formula, symmetry, case, theory, result
CeNi2Al, P63/mmc, -, DFT (r2SCAN), formation energy -0.5 eV per atom
YRhGa3Ge, I4/mmm, -, "r2SCAN, from the Fermi surface", mean plasma frequency 4.34 eV
MgZnO2, P3m1, -, DFT (r2SCAN), "largest eigenvalue of κ_lat (r2SCAN, phonon BTE, T = 300 K) 51.36 W m⁻¹ K⁻¹"
ZnIn2SnP4, I-4, -, DFT (r2SCAN), high-frequency dielectric constant ε∞ (r2SCAN) 10.14
InGaF6, R-3, -, r2SCAN+U, formation energy -2.9 eV per atom
defect chalcopyrite zinc gallium telluride, -, elements: Ga and Zn, r2SCAN+rVV10, formation energy E_f of the most favorable Ga–Zn swap defect 0.25 eV
Hf2ON2, P1, -, "r2SCANh, of the electrons alone, at long wavelengths", refractive index anisotropy (Δn) 0.044; optical index n 2.475
CsPN2, Cmce, temperature: 300, Boltzmann equation in r2SCAN, "r2SCAN BTE lattice thermal conductivity at 300 K, averaged over x, y and z 5.37 W m⁻¹ K⁻¹; r2SCAN BTE phonon thermal conductivity κph in the direction of poorest heat conduction at 300 K 0.64 W m⁻¹ K⁻¹; lattice thermal conductivity anisotropy ratio κ_max/κ_min at 300 K (BTE, r2SCAN) 13.29; average phonon broadening relative to mode frequency at 300 K from the BTE with the r2SCAN functional 1.92 %; relative coherence contribution to the lattice thermal conductivity at 300 K (BTE, r2SCAN) 4.25 %"